At the HSE06 on r2SCAN geometries level, an O atom (bonded to 1 In, 1 Ga and 1 Zn; 3.07 Å from the defect) at an O vacancy holding one H (charge +1; as H on metal; the missing O was bonded to 3 In; nearest metals In at 2.1 Å, In at 2.1 Å, In at 2.2 Å, Zn at 2.9 Å and Ga at 3.4 Å) in a-InGaZnO₄ cooled at a rate of 3 × 10¹² K/s (remark: such values missed their lab check; a learned potential made the glass) shows a ¹⁷O NMR quadrupolar coupling parameter C_Q of 4.80 MHz.

At the PBEsol ΔSCF on r2SCAN+rVV10 geometries level, a Si atom (in Cl3Si; bonded to 3 Cl, and to O of the surface) of reacted SiHCl3 (split into Cl3Si (on O) and H (on Si)) on dried a-SiO₂ with strained, exposed Si atoms and 1.4 free OH groups per nm² (at a coverage of 0.69/nm²) (remark: not checked against measurements; one small patch, and a learned potential made the glass; the surface is metastable, as it has a lower form; other products may be lower) shows a Si 2p3/2 binding energy shift vs. gaseous SiHCl₃ (reference Si bonded to H and 3 Cl) of -0.29 eV.